DFT results

N on Si's site with added H near the interface of nitrided SiO2 on 4H-SiC(11-20) (2.3 Å into the 4H-SiC from interface 1) was studied in HISS (remark: one site in one model; the passivant doesn't stay bonded at the defect; includes a wider rearrangement of the stack; its depth differs with its charge; the same calculation in HSE06 missed its lab check), where its transition level above valence band of 4H-SiC (+2/0) equals 1.18 eV.